With ωB97X-D3(BJ), we obtain for the gas-phase conversion of InHCl<sub>2</sub> to InH<sub>2</sub>Cl via protonolysis by H<sub>2</sub> with release of HCl an activation entropy ΔS‡ at 298 K and 1 bar for the singlet pathway from isolated reactants of -108.3 J/(mol K) and a ΔE<sub>ZPE</sub> (singlet TS minus separated reactants) of 5.7 kJ/mol.
With ωB97X-D3(BJ), we obtain for the gas-phase oxidative addition NbCp(CO)3 + CH3CH2I → Nb(C2H5)CpI(CO)3 an activation entropy ΔS‡ at 298 K and 1 bar for the singlet pathway from isolated reactants of -185.1 J/(mol K) and a ΔE<sub>ZPE</sub> (singlet TS minus separated reactants) of -0.1 kJ/mol.
With ωB97X-D3(BJ), we obtain for the gas-phase reaction HfCp2Cl2 + Si(NH2)4 → Hf(NH2)CpCl2 + Si(NH2)3(cyclo[CHCHCHCHCH]) (second reactant: a molecular model of an amino group; surface modeled: silicon nitride) (remark: another of the model's groups binds in the highest saddle, which may lie too low) an activation entropy ΔS‡ at 298 K and 1 bar for the singlet pathway from isolated reactants of -209.8 J/(mol K) and a ΔE<sub>ZPE</sub> (singlet TS minus separated reactants) of 8.4 kJ/mol.
Calculations on the gas-phase reaction Ir(acac)(CO)<sub>2</sub> + HBr → IrBr(CO)<sub>2</sub> + acacH (Hacac: acetylacetone (enol), acac: acetylacetonate) with ωB97X-D3(BJ) yield an activation entropy ΔS‡ at 298 K and 1 bar for the singlet pathway from isolated reactants of -146.3 J/(mol K) and a ΔE<sub>ZPE</sub> (singlet TS minus separated reactants) of 3.1 kJ/mol.
Calculations on the gas-phase insertion SiCl4 + SiHCl → SiHCl2SiCl3 with ωB97X-D3(BJ) yield an activation entropy ΔS‡ at 298 K and 1 bar for the singlet pathway from isolated reactants of -152.7 J/(mol K) and a ΔE<sub>ZPE</sub> (singlet TS minus separated reactants) of 4.7 kJ/mol.
With PBE0-D3(BJ), we obtain for the gas-phase reaction ZnMe(OEt) → ZnMe(OH) + C2H4 (remark: not checked against measurements) a S<sub>TS</sub> − S<sub>reactants</sub> at 298 K and 1 bar, single step of 6 J/(mol K).
With ωB97X-D3(BJ), we obtain for the gas-phase ligand exchange Ta((CH3)3CN)(N(CH3)2)3 + SiH2Cl2 → TaH((CH3)3CN)(N(CH3)2)2 + SiHCl2N(CH3)2 an activation entropy ΔS‡ at 298 K and 1 bar for the singlet pathway from isolated reactants of -192.9 J/(mol K) and a ΔE<sub>ZPE</sub> (singlet TS minus separated reactants) of 5.7 kJ/mol.
Calculations on the exchange reaction Sn(CH<sub>3</sub>)<sub>2</sub>Cl<sub>2</sub>(g) + Al(CH<sub>3</sub>)<sub>3</sub>(g) → Sn(CH<sub>3</sub>)<sub>3</sub>Cl(g) + Al(CH<sub>3</sub>)<sub>2</sub>Cl(g) with ωB97X-D3(BJ) yield an activation entropy ΔS‡ at 298 K and 1 bar for the singlet pathway from isolated reactants of -193.4 J/(mol K) and a ΔE<sub>ZPE</sub> (singlet TS minus separated reactants) of 7.4 kJ/mol.